amorphous InGaZnO4, O atom (bonded to 2 In and 2 Ga; to 2 In and 1 Ga without the defect; 3.55 Å from the defect) at interstitial H (charge +1; as a hydroxyl; nearest metals Ga at 2.5 Å, In at 2.7 Å, In at 2.8 Å, Ga at 3.1 Å and In at 3.1 Å)
functional: LAK on r2SCAN geometries
remark: such values missed their lab check; a learned potential made the glass
¹⁷O quadrupole coupling constant (C_Q): 3.59 MHz